Within LAK ΔSCF on r2SCAN geometries, an O atom (neighbours In at 2.12 Å (which has 4 O), In at 2.15 Å (5 O), Zn at 2.15 Å (4 O); 2.22 Å from the defect) at an O vacancy (charge +2; the missing O was bonded to 1 In, 1 Ga and 1 Zn; nearest metals In at 1.8 Å, Zn at 2.1 Å, Ga at 2.5 Å, Zn at 2.8 Å and Zn at 3.1 Å) in amorphous InGaZnO4 of low density (5.24 g/cm³) (remark: not checked against measurements; a learned potential made the glass; includes a lasting rearrangement of the glass; without the cell's charged background, about 0.2 eV higher per unit of positive charge) is found to have a ΔE_B(O 1s) with respect to the pristine-film O average of 0.29 eV.